At the HSE level, GaInAg4 (Cmcm) shows a calculated band gap of 0.00 eV.
According to GGA-PBEsol, Ta2Se3 (P21/m) (-1.5% biaxial strain in the (001) plane) has a calculated band gap of 0.00 eV.
According to HSE, Ti7Te (Fm-3m) (under 6 GPa pressure) has a calculated band gap of 0.00 eV.
At the r²SCAN level, CoFe7 (Fm-3m) shows a calculated band gap of 0.00 eV.
At the optB88-vdW level, Sn4PtIrCaSr (Amm2) (biaxially strained by +1% in the (001) plane) shows a calculated band gap of 0.00 eV.
At the HSE level, PtNiMo5Ti (Pmm2) shows a calculated band gap of 0.00 eV.
At the DD-r²SCANH level, C2H6Zn (P2_1/c) (in the C2H6Hg lattice) shows a calculated band gap of 7.14 eV.
According to B3PW91, Cs2U2O7 (C2/m) (+2.25% biaxial strain in the (001) plane) has a calculated band gap of 3.74 eV.
At the GGA-PBEsol level, UAg2O4 (Cmmm) shows a calculated band gap of 0.61 eV.
According to GW (G0W0 from PBEsol), Hf2ScLiO6 (R3) (in the LiScPb2O6 lattice) has a calculated band gap of 6.73 eV.
According to HSE, Al3Ga3TlSb7 (R3m) has a calculated band gap of 0.23 eV.
At the HSE level, sodium oxide (R-3m) shows a calculated band gap of 2.23 eV.
At the LDA level, PtNiSi2 (Pmn2_1) shows a calculated band gap of 0.00 eV.
According to WC, LaKF4 (P4/mmm) (on the lattice of LaAgF4) has a calculated band gap of 6.83 eV.
At the mBEEF level, CuPtNiGa (P4/nmm) (on the lattice of PtAuNiGa) shows a calculated band gap of 0.00 eV.
At the HSE level, Ga7P3As4 (R3m) shows a calculated band gap of 1.72 eV.
According to evGW0@r²SCAN, GeSi5 (C222) (ε_biax = +3% in the (001) plane, all other strains zero) has a calculated band gap of 0.89 eV.
At the r²SCAN level, InBPSb (P3m1) (under uniaxial strain of -3.6% in the [1-100] direction) shows a calculated band gap of 0.00 eV.
According to DD-RSH-CAM, ZrNa2Cs2Se4 (C222) has a calculated band gap of 4.52 eV.
At the r²SCAN level, InTe2 (P-3m1) (biaxially strained by +1% in the (10-10) plane) shows a calculated band gap of 0.00 eV.
At the GW (G0W0 from HSE06) level, CdAuF5 (P-1) (-1.5% biaxial strain in the (001) plane) shows a calculated band gap of 6.68 eV.
At the LDA level, FePd3Ni4 (I4/mmm) shows a calculated band gap of 0.00 eV.
At the rMS-RPBEl level, AgCo2Nb (Fm-3m) shows a calculated band gap of 0.00 eV.
At the HSE level, triclinic CaGe2O5 (ε_biax = +3% in the (010) plane, all other strains zero) shows a calculated band gap of 3.94 eV.